Simulation summary

WMoGe$_4$ (010) in Cmmm, #65, 4.1 Å film by r2SCAN+SOC => density of electronic states g(E) within roughly 0.2 eV on either side of the Fermi level 1.060 states/eV per atom
BaGa$_4$ (100) in I4/mmm, #139, 13.6 Å film by PBEsol (remark: doubtful) => density of electronic states g(E) within roughly 0.2 eV on either side of the Fermi level 0.456 states/eV per atom
Nb2CuSi2 in Immm, (100) surface, 12.8 Å film by r2SCAN+SOC => density of electronic states g(E) within roughly 0.2 eV on either side of the Fermi level 0.434 states/eV per atom
Sr$_2$Ca$_2$In$_2$N (110) in I4$_1$/amd, #141, 5.5 Å film by PBEsol => density of electronic states g(E) within roughly 0.2 eV on either side of the Fermi level 0.817 states/eV per atom
ThRuSi$_3$ (100) in I4mm, #107, 8.4 Å film by PBEsol => density of electronic states g(E) within roughly 0.2 eV on either side of the Fermi level 0.537 states/eV per atom
Y$_2$IrSi$_2$, (100) surface slab, about 13 Å thick (on the ordered crystal's own axes), with Sc for the outermost Y by PBEsol => density of electronic states g(E) within roughly 0.2 eV on either side of the Fermi level 0.651 states/eV per atom
Ir$_2$Rh (10-11) in P-3m1, #164, 11.0 Å film by HISS => density of electronic states g(E) within roughly 0.2 eV on either side of the Fermi level 0.816 states/eV per atom
Ca$_2$Ni (010) in Pnma, #62, 7.9 Å film by r2SCAN => density of electronic states g(E) within roughly 0.2 eV on either side of the Fermi level 0.790 states/eV per atom
Pt$_2$Pd$_8$Bi (100) in C2/m, #12, 6.9 Å film by LDA => density of electronic states g(E) within roughly 0.2 eV on either side of the Fermi level 1.390 states/eV per atom
Heusler Rh$_2$CuSn in Fm-3m, #225 by LDA => density of electronic states g(E) within roughly 0.2 eV on either side of the Fermi level 0.391 states/eV per atom, avg. Fermi velocity v$_F$ 5.198 10⁵ m/s
Fe$_2$IrRh$_6$ (001) in C2/m, #12, 6.4 Å film by r2SCAN+rVV10 => density of electronic states g(E) within roughly 0.2 eV on either side of the Fermi level 1.271 states/eV per atom, spin polarisation near the Fermi level 4.18 %, maximum local spin moment 3.428 μ_B
Zr$_6$AlAs$_2$ (10-10) in P-62m, #189, 12.7 Å film by PBEsol => density of electronic states g(E) within roughly 0.2 eV on either side of the Fermi level 1.016 states/eV per atom
LaRhP in I41md by r2SCAN => density of electronic states g(E) within roughly 0.2 eV on either side of the Fermi level 0.527 states/eV per atom
Pt$_3$Ag$_2$ in I4/mmm, #139 by r2SCAN+SOC => density of electronic states g(E) within roughly 0.2 eV on either side of the Fermi level 0.940 states/eV per atom
TaMoSi in Pnma, (001) surface, 8.0 Å film by r2SCAN => density of electronic states g(E) within roughly 0.2 eV on either side of the Fermi level 0.643 states/eV per atom
IrInO$_4$ (001) in P2/c, #13, 7.9 Å film by PBEsol => density of electronic states g(E) within roughly 0.2 eV on either side of the Fermi level 0.699 states/eV per atom
TiSnSSe$_3$ in Cm, #8, freestanding sheet, 1 layer by SG4 => density of electronic states g(E) within roughly 0.2 eV on either side of the Fermi level 0.239 states/eV per atom
zircon-type praseodymium chromate(V), (110) facet, 7.7 Å film by PBEsol => density of electronic states g(E) within roughly 0.2 eV on either side of the Fermi level 1.244 states/eV per atom, spin polarisation near the Fermi level 99.99 %, maximum local spin moment 1.831 μ_B
MgAuZn$_2$ (100) in I-4m2, #119, 12.2 Å film by PBEsol => density of electronic states g(E) within roughly 0.2 eV on either side of the Fermi level 0.280 states/eV per atom
SrPtAgGa$_2$ (100) in P4/nmm, #129, 4.4 Å film by r2SCAN => density of electronic states g(E) within roughly 0.2 eV on either side of the Fermi level 0.526 states/eV per atom
MgYAl$_4$ (10-10) in P-3m1, #164, 14.3 Å film by HSE06 => density of electronic states g(E) within roughly 0.2 eV on either side of the Fermi level 0.424 states/eV per atom
LaCuIn (10-10) in P-62m, #189, 19.3 Å film by AM05 => density of electronic states g(E) within roughly 0.2 eV on either side of the Fermi level 0.760 states/eV per atom
Co$_4$InO$_8$ (001) in F-43m, #216, 8.1 Å film by LDA+U => density of electronic states g(E) within roughly 0.2 eV on either side of the Fermi level 0.304 states/eV per atom, spin polarisation near the Fermi level 99.99 %, maximum local spin moment 1.489 μ_B
LaCu$_2$GaGe (100) in P4/nmm, #129, 8.4 Å film by r2SCAN => density of electronic states g(E) within roughly 0.2 eV on either side of the Fermi level 0.714 states/eV per atom
Ca$_6$PdAu$_5$ (010) in Cmmm, #65, 15.1 Å film by r2SCAN => density of electronic states g(E) within roughly 0.2 eV on either side of the Fermi level 0.617 states/eV per atom
NiAs-type titanium monosulfide (11-20), 8.0 Å film by mBEEF => density of electronic states g(E) within roughly 0.2 eV on either side of the Fermi level 0.732 states/eV per atom
NbW$_5$Mo$_4$ (101) in P4/mmm, #123, 12.4 Å film by HSE06 => density of electronic states g(E) within roughly 0.2 eV on either side of the Fermi level 0.576 states/eV per atom
CuInSn (11-20) in R-3m, #166, 8.9 Å film by HSE06 => density of electronic states g(E) within roughly 0.2 eV on either side of the Fermi level 0.276 states/eV per atom
Sc$_2$Cu$_2$Zn$_3$ (100) in C2/m, #12, 4.2 Å film by PBEsol => density of electronic states g(E) within roughly 0.2 eV on either side of the Fermi level 0.767 states/eV per atom
Hf$_3$VSe$_6$Te$_2$ in Pm, #6, freestanding sheet, 1 layer by r2SCAN => density of electronic states g(E) within roughly 0.2 eV on either side of the Fermi level 0.268 states/eV per atom, spin polarisation near the Fermi level 60.95 %, maximum local spin moment 1.618 μ_B
TiCoGe$_2$ (100) in P4/nmm, #129, 5.5 Å film by LDA => density of electronic states g(E) within roughly 0.2 eV on either side of the Fermi level 0.815 states/eV per atom
NbWGe2Si2 in C2/m, (100) surface, 8.1 Å film by PBEsol => density of electronic states g(E) within roughly 0.2 eV on either side of the Fermi level 0.567 states/eV per atom